MoO2(C2H4)I adsorbed on Mo(110) / r2SCAN+rVV10//rev-vdW-DF2 (remark: the same calculation in rev-vdW-DF2 missed its lab check) / formation energy (against Mo(s), CH4(g), HI(g), H2O(g) and H2(g)): -3.89 eV
amorphous SiO2 with 4.1 OH per nm², C atom (in C6H15O3Si; bonded to 2 H, O and C; one of 3 alike) of the adsorbed product of the step O-H* + Si(OEt)4 → O-Si(OEt)3* + EtOH, coverage 0.69 per nm² / r2SCAN ΔSCF on r2SCAN+rVV10 geometries (remark: not checked against measurements; one small patch, and a learned potential made the glass; the surface is metastable, as it has a lower form; the product may have lower forms) / core-level C 1s binding-energy shift (relative to C bonded to 2 H, O and C in gaseous Si(OEt)4): 0.04 eV / initial-state part of the C 1s shift (relative to C bonded to 2 H, O and C in gaseous Si(OEt)4): 0.61 eV / final-state (screening) part of the C 1s shift (relative to C bonded to 2 H, O and C in gaseous Si(OEt)4): -0.57 eV
HMe-amd adsorbed on Al/Ni-terminated NiAl(110), HMe-amd: N,N'-dimethylacetamidine / optB88-vdW//rev-vdW-DF2 (remark: the same calculation in rev-vdW-DF2 missed its lab check on binding energies) / harmonic free energy of adsorption at 10 Pa (200 °C): 0.20 eV / harmonic free energy of adsorption at 10 Pa (300 °C): 0.52 eV / harmonic free energy of adsorption at 10 Pa (400 °C): 0.84 eV
bare TiN(100) surface, reaction MoCl5 → MoCl4* + Cl* at a full inhibitor layer of acetylacetone (enol) (bound by Hacac → C5H7O2* + ½ H2; 3.4 per nm²), 1.78 nm² supercell, gas pressure 10 Pa / transition-state theory on rev-vdW-DF2//r2SCAN+rVV10 (remark: not checked against measurements; a product has no bond to the surface, and might desorb; each molecule is taken to wait as the bound ion; with estimated vibrations) / log10 of the reverse rate constant in s⁻¹ (400 °C): 4.8
polar orthorhombic (Pca21) ZrO2 with Tb on 6.25% of the cation sites and compensating vacancies on 1.56% of the O sites, stress-free, one quasi-random Zr30Tb2O63 cell, single domain, axis 1 the long one and 3 along the polarization as counted from fluorite / r2SCAN (remark: not checked against measurements) / piezoelectric constant d33: -1.1 pm/V / piezoelectric constant d31: -1.6 pm/V / piezoelectric constant d32: -3.4 pm/V / piezoelectric constant d15: -1.3 pm/V / piezoelectric constant d24: 11.0 pm/V / piezoelectric constant d33,f of a clamped film (along c): -2.73 pm/V
H/Si(111) at a coverage of one H on every top-layer Si atom, etch step (*Si)3SiBr + HF(g) → (*Si)2SiBrF + *SiH (HF breaking the Si-Si back bond), 1.15 nm² surface cell / r2SCAN+rVV10 (remark: other bonds change too) / zero-point correction to the activation barrier (from the adsorbed state): -0.14 eV / zero-point correction to the transition-state energy (relative to the separated reactants): -0.09 eV / zero-point correction to the reaction energy (from the separated reactants to the product): 0.03 eV
Ge (Fd-3m) with As on 0.463% of the Ge sites (2.0×10²⁰ cm⁻³), periodic array of neutral dopants, at the undoped r2SCAN lattice, no spin-orbit coupling, conduction band edge taken at L / r2SCAN (remark: not checked against measurements) / shift on doping of the lowest level into which the conduction band edge splits: -0.100 eV / spectral weight of the lowest level into which the conduction band edge splits: 23 % / shift on doping of the second-lowest level into which the conduction band edge splits: -0.016 eV / spectral weight of the second-lowest level into which the conduction band edge splits: 75 %
OH-terminated amorphous Al2O3 (7.2 OH nm⁻²), surface O atom (bonded to H and 3 Al; donating an H bond to O; 2.9 Å below the surface's top heavy atom) / PBEsol ΔSCF on r2SCAN+rVV10 geometries (remark: one small patch, and a learned potential made the glass; the surface is metastable, as it has a lower form) / core-level O 1s binding energy (from the vacuum level, calibrated to one measured line): 537.32 eV / core-level O 1s binding-energy shift (relative to the substrate's own line): 1.28 eV
gas-phase dissociative electron attachment e⁻ + AlH2(OSiMe3) → AlH2 + OSiMe3⁻ / ωB97M-V//ωB97X-D3(BJ) (remark: not checked against measurements) / thermochemical threshold energy at 0 K: 2.93 eV
Al-doped monoclinic HfO2 (P21/c) with 6.25% of cation sites doped, charge-compensating O vacancies on 1.56% of O sites and uncompensated O vacancies on a further 1.56%, zero pressure, one Hf30Al2O62 SQS / r2SCAN (remark: not checked against measurements) / mean static permittivity (at fixed strain): 17.3 / mean optical permittivity: 4.59 / lowest principal static permittivity (at fixed strain): 14.6 / middle principal static permittivity (at fixed strain): 17.8 / highest principal static permittivity (at fixed strain): 19.6
structural model 2 of SiO2 on (001)-oriented Si, Si atom (bonded to 4 Si at 2.33 to 2.44 Å; 1.3 Å from the defect's centre; 1.5 Å into the Si from the interface) at an O vacancy (charge 0; 0.9 Å into the Si from the interface) in a stack / PBEsol ΔSCF on HSE06 geometries (remark: atoms' shifts narrowly missed their lab check; one small model of the interface; the frozen core made Si's shifts 12% too large in test molecules) / core-level Si 2p binding-energy shift (relative to the same atom without the defect): -0.71 eV / initial-state part of the Si 2p shift (relative to the same atom without the defect): -0.37 eV / final-state (screening) part of the Si 2p shift (relative to the same atom without the defect): -0.34 eV
IGZO [R3m, No. 160], beryllium-on-indium substitution / HSE06 / distance from the Be atom to its nearest neighbour, O (charge +3): 1.62 Å / displacement of the Be atom from the lattice site (charge +3): 0.80 Å / distance from the Be atom to its nearest neighbour, O (charge +2): 1.64 Å / displacement of the Be atom from the lattice site (charge +2): 0.72 Å / distance from the Be atom to its nearest neighbour, O (charge +1): 1.67 Å / displacement of the Be atom from the lattice site (charge +1): 0.63 Å